Computed values

## Ba3O9RuSn2(113) in P4/mmm, tetragonal
r2SCAN results
surface formation energy: 1.2 J m⁻²